At the r²SCAN+rVV10 level, the ligand transfer F* + Sn(acac)2 → acac* + SnF(acac), which hands acac to a top Sn atom (originally bonded to 6 F) on SnF4 (001) (simulation cell with a 1.65 nm² cross-section parallel to the surface) shows an O-Sn distance of the newly formed bond in the product of 2.02 Å.